formula	theory	remark	molar enthalpy of reaction, Δ_rH_m, at 298 K [kJ mol⁻¹]
gas-phase reaction AlCl2(NHiPr) → AlHCl2 + HN=CMe2	CCSD(T)//PBE0-D3(BJ)	not checked against measurements	171.5